Computed values

We ran HSE06 on neutral Hf on the Pt site (HfPt) in Al2Hf2Pt [P4/mbm] (40-atom cell, from the pure elements) (remark: doubtful: it includes the strain energy of another functional's geometry) and found that its formation energy is 5.22 eV.
We ran HSE06 on the (100) surface of Nb2TiVO8 [Cmmm] (9.9 Å film) and found that its density of states within about 0.2 eV of the Fermi level is 0.097 states/eV per atom, its spin polarisation near the Fermi level is 99.76 % and its largest spin moment on one atom is 2.180 μB.
When the (100) surface of Y2Pt2In3 [C2/m] (9.5 Å film) is calculated with PBEsol, the work function is 3.78 eV.
We ran BEEF-vdW on a (0001)-oriented film of Co2Ir2Ru (about 10 Å thick (on the ordered crystal's own axes), with Cu for the outermost Ir) and found that its density of states within about 0.2 eV of the Fermi level is 1.182 states/eV per atom, its spin polarisation near the Fermi level is -35.46 % and its largest spin moment on one atom is 1.396 μB.
We ran TM on Zn substituting for Ga (ZnGa) (site 2 of 3) in Ga4IrPd3Y2 [P-4m2] (1 in 12) (remark: doubtful: it includes the strain energy of another functional's geometry) and found that its substitution energy is 0.46 eV.
We ran PBEsol on CsK2CdF5 [Immm] (remark: doubtful) and found that its hole mass (harmonic mean over directions) is 1.864 m_e.
When a EuPPd(11-20) slab [P63/mmc] (6.2 Å film) is calculated with r2SCAN, the work function is 3.73 eV.
We ran r2SCAN on a CaGeNi(100) slab [P4/nmm] (6.2 Å film) and found that its density of states within about 0.2 eV of the Fermi level is 0.555 states/eV per atom.
When a freestanding sheet of CuNiS4 [C2/c] (2 layers) is calculated with LDA, the work function is 5.21 eV.
When Ge7Sn [Pm] is calculated with LDA, the density of states within about 0.4 eV of the Fermi level is 0.076 states/eV per atom.
When a C2HfN2Ti3(11-20) slab [R3m] (4.6 Å film) is calculated with r2SCAN, the density of states within about 0.2 eV of the Fermi level is 0.352 states/eV per atom.
We ran MEAM (force field) on a FePt2(001) slab [I41/amd] (17.2 Å film) and found that its surface energy is 2.69 J/m².
When neutral vanadium on the Ta site (site 1 of 2) in S8Ta2VW [P3m1] (36-atom cell) is calculated with PBEsol, the density of states within about 0.4 eV of the Fermi level is 0.412 states/eV per atom, the spin polarisation near the Fermi level is -14.17 %, the net spin moment of the cell is 4.779 μB and the largest spin moment on one atom is 1.332 μB.
We ran HSE06 on Ba3Gd4O9 [R3] and found that its calculated widest gap near the Fermi level is 4.471 eV, its calculated gap between filled and empty levels is 4.471 eV and its largest spin moment on one atom is 6.919 μB.
We ran HSE06 on a neutral P vacancy (site 2 of 3) in GaAl5P3As3 [Pmm2] (24-atom cell, from the pure elements) (remark: doubtful: it includes the strain energy of another functional's geometry) and found that its formation energy is 4.50 eV.
When P2Pd5Sr2 [P4/mmm] is calculated with HSE12s, the density of states within about 0.4 eV of the Fermi level is 0.292 states/eV per atom.
We ran HSEsol on a freestanding sheet of Ge6SnTe8 [R-3] (1 layer) and found that its ionization potential is 5.38 eV.
When a (001) film of VP4 (about 8 Å thick, with As for the outermost P) is calculated with PBEsol, the work function is 5.01 eV.
When the (10-11) surface of Pd2Te3 [R-3c] (5.8 Å film) is calculated with HSE06, the calculated band gap is 0.00 eV.
When a neutral S vacancy (VS) (site 1 of 2) in S4Se2Zr3 [P-3m1] (36-atom cell, from the pure elements) is calculated with LDA (remark: doubtful: it includes the strain energy of another functional's geometry), the formation energy is 4.12 eV.
When BaH4S2Sr3 [Cm] is calculated with PBEsol, the formation energy is -1.18 eV per atom.
When the (110) surface of Pb2SSe [I41/amd] (8.5 Å film) is calculated with PET-OMat-S (machine-learned potential), the surface energy is 0.23 J/m².
When BeSe8 [P1] (middle pair) is calculated with PET-OMat-S+D3(BJ) (machine-learned potential), the interaction energy of the pair (negative for attraction) is -0.822 eV.
When the (11-20) surface of ZrNb3C3 [R3m] (4.7 Å film) is calculated with PBEsol, the surface energy is 3.09 J/m².
When an AlIr2TiY(100) slab [I-4m2] (4.0 Å film) is calculated with MACE-MPA-0 (machine-learned potential), the surface energy is 1.44 J/m².
When a Co2FeRh(100) slab [I-4m2] (7.2 Å film) is calculated with PET-OMat-S (machine-learned potential), the surface energy is 2.36 J/m².
When Ca4CuSe5 [Immm] is calculated with LDA (remark: doubtful: it includes the strain energy of another functional's geometry), the formation energy is -1.56 eV per atom.
We ran WC on an AuIn8(101) slab [I4/mmm] (8.2 Å film) (remark: doubtful) and found that its density of states within about 0.2 eV of the Fermi level is 0.378 states/eV per atom.
When a Co3Si(100) slab [Pmmn] (5.9 Å film) is calculated with HSE06, the density of states within about 0.2 eV of the Fermi level is 0.230 states/eV per atom, the spin polarisation near the Fermi level is 23.46 % and the largest spin moment on one atom is 1.978 μB.
We ran r2SCAN on Ba4Cu2Au [C2/m] and found that its volume is 39.0 Å³ per atom.
We ran HSE06 on the (010) surface of Mg2Cd3Se2Te3 [Imm2] (6.7 Å film) and found that its ionization potential is 5.96 eV.
When a NpTe(110) slab [Fm-3m] (6.5 Å film) is calculated with r²SCAN+SOC (remark: doubtful: it includes the strain energy of another functional's geometry), the surface energy is 0.59 J/m².